[transition-state theory on HSE06-D3(BJ)//r2SCAN+rVV10 with a ωB97M-V cluster correction] NH2-terminated α-cristobalite SiO2(101) (4.9 groups per nm²), reaction N-H* + SiCl4 → N-SiCl3* + HCl (first ligand exchange), slab area 1.63 nm² per cell (remark: r2SCAN+rVV10 missed its lab check on barriers; the surface is metastable, as it has a lower form): log10 of the first-order rate constant in s⁻¹ for barrier crossing from the adsorbed state at 300 °C = 10.7, log10 of the first-order rate constant in s⁻¹ for barrier crossing from the adsorbed state at 400 °C = 11.0
[transition-state theory on HSE06-D3(BJ)//r2SCAN+rVV10 with a ωB97M-V cluster correction] Si(111) with a single hydrogen atom chemisorbed on each first-layer silicon atom, etch step (*Si)GeH(OH)2 → *Si(OH) + GeH(OH)(g) (GeH(OH) leaving), supercell cross-section 1.15 nm² (remark: r2SCAN+rVV10 missed its lab check on barriers): barrier-crossing rate constant at 25 °C, expressed as log10(k/s⁻¹) = -7.7, barrier-crossing rate constant at 250 °C, expressed as log10(k/s⁻¹) = 1.0, barrier-crossing rate constant at 600 °C, expressed as log10(k/s⁻¹) = 5.6